{"compound": "solid Zr(C17H29)(C7H7) (C17H29 has SMILES CC(C)(C)c1cc(C(C)(C)C)[c-](C(C)(C)C)c1, C7H7 has SMILES C1=CC=C[CH-]C=C1)", "system": "crystal of discrete molecules packed in P21/c, 4 f.u. in the primitive cell", "method": "rev-vdW-DF2", "average Zr–C bond length [Å]": 2.426, "minimum intermolecular H–H distance [Å]": 2.08, "minimum intermolecular C–C distance [Å]": 3.32, "shortest intermolecular carbon–hydrogen contact distance [Å]": 2.85}